Compound, Space group, System, Method, Result
Ga4CaO7, "C2/c, No. 15", +1% uniaxial strain along [010], r2SCAN meta-GGA, longest Ga bond length in the first coordination shell 1.887 angstrom; average strain perpendicular to the loading direction -0.338 %
GaCd2AgSe4, "Cm, No. 8", -1% biaxial strain in the (010) plane, r2SCAN meta-GGA, longest Ga bond length in the first coordination shell 2.547 angstrom; strain along the (010) plane normal 1.126 %
AgGaTe2 (silver gallium ditelluride), "Amm2, No. 38", -2.4% uniaxial strain along [010], r2SCAN meta-GGA, longest Ga bond length in the first coordination shell 2.887 angstrom; average strain perpendicular to the loading direction 0.860 %
AlGa3PAs3, "Pmm2, No. 25", -1.5% uniaxial strain along [100], HSE06 hybrid DFT, longest Ga bond length in the first coordination shell 2.462 angstrom; average strain perpendicular to the loading direction 0.363 %
ordered Ga0.8Al0.2Sb, "Cm, No. 8", -1.6% biaxial strain in the (11-20) plane, r2SCAN meta-GGA, longest Ga bond length in the first coordination shell 2.651 angstrom; strain along the (11-20) plane normal 0.944 %
SbGa3Se4Te2, "Cm, No. 8", +1.6% uniaxial strain along [100], r2SCAN meta-GGA, longest Ga bond length in the first coordination shell 2.674 angstrom; average strain perpendicular to the loading direction -0.294 %
AlGaS2Se, Cmc21, +0.8% biaxial strain in the (010) plane, HSE06+D3, longest Ga bond length in the first coordination shell 2.379 angstrom; strain along the (010) plane normal -0.607 %
GaAlLi2K4P4, "I222, No. 23", +1.5% biaxial strain in the (001) plane, HSE06 hybrid DFT, longest Ga bond length in the first coordination shell 2.446 angstrom; strain along the (001) plane normal -1.227 %